DFT results

DFT (PBEsol) predicts that RbTlO [P4/nmm, no. 129] has a formation energy per atom of -0.83 eV/atom.